Simulation summary

[PBEsol] tetragonal magnesium tin nitride in I-42d, #122: elastic constant C13 = 111.0 GPa, elastic constant C33 = 172.4 GPa, elastic constant C44 = 95.72 GPa, Poisson's ratio (Hill average) = 0.300, longitudinal speed of sound in a polycrystal = 6.380 km/s, transverse speed of sound in a polycrystal = 3.409 km/s
[PBEsol] hexagonal BiBaLi in P-6m2, #187: elastic constant C13 = 11.19 GPa, elastic constant C33 = 58.30 GPa, elastic constant C44 = 15.35 GPa, Poisson's ratio (Hill average) = 0.220, longitudinal speed of sound in a polycrystal = 3.031 km/s, transverse speed of sound in a polycrystal = 1.816 km/s
[r2SCAN] ZrSi2O6 in P-31m: elastic constant C13 = 162.4 GPa, elastic constant C33 = 406.0 GPa, elastic constant C44 = 161.0 GPa, Poisson's ratio (Hill average) = 0.262, longitudinal speed of sound in a polycrystal = 9.946 km/s, transverse speed of sound in a polycrystal = 5.652 km/s
[PBEsol] rhombohedral Al7As6Sb in R3m, #160: elastic constant C13 = 36.27 GPa, elastic constant C33 = 134.9 GPa, elastic constant C44 = 32.82 GPa, Poisson's ratio (Hill average) = 0.269, Vickers hardness (empirical estimate) = 5.662 GPa, longitudinal speed of sound in a polycrystal = 5.582 km/s